Simulation summary

Ba3Fe2Ge4O14 (100) surface (C2), outermost layer half a plane of BaFe2, subsurface 2 O, from the bulk band edges
functional: r2SCAN+U
EA: 1.81 eV

RbCON4H (010) surface (P-1), outermost layer Rb, subsurface O, from the bulk band edges
functional: r2SCAN
EA: 0.26 eV

ordered Ba0.8Sr0.2SnO3 (100) surface (P4/mmm), outermost layer Sn5O10, subsurface Ba4SrO5, from the bulk band edges
functional: r2SCAN
EA: 4.25 eV

ordered Cd0.5Zn0.5Se (10-12) surface (P3m1), outermost layer half a plane of Zn, subsurface Se, from the bulk band edges
functional: r2SCAN+rVV10
EA: 4.88 eV

Hg2SnS2Br2 (100) surface (P2_1/c), outermost layer Br, subsurface SnS, from the bulk band edges
functional: r2SCAN+rVV10
EA: 3.78 eV

Ag2ZnSiO4 (Pc), (10-1) surface, ending in O over Ag2ZnSi, from the bulk band edges
functional: r2SCAN
EA: 5.32 eV

Ag2Ti2P2S11 (101) surface (Pnma), outermost layer 2 S, subsurface AgS3, from the bulk band edges
functional: HSE06
EA: 4.58 eV

cubic perovskite KMnF3 (210) surface (Pm-3m), outermost layer KF, subsurface MnF2, from the bulk band edges
functional: HSE06
EA: 0.16 eV

cotunnite-type CaF2 (100) surface, outermost layer F, subsurface F and 2 Ca, from the bulk band edges
functional: HSE06
EA: -0.22 eV

Sr4BiPO (100) surface (I4mm), outermost layer Sr4BiPO, subsurface Sr4BiPO, from the bulk band edges
functional: HSE06
EA: 1.87 eV

Cu2HgO4 (001) surface (I4_1/amd), outermost layer half a plane of Hg, subsurface 2 O, from the bulk band edges
functional: HSE06
EA: 4.59 eV

layered LiRhO2 (0001) surface (R-3m), outermost layer half a plane of Li, subsurface O, from the bulk band edges
functional: HSE06
EA: 0.38 eV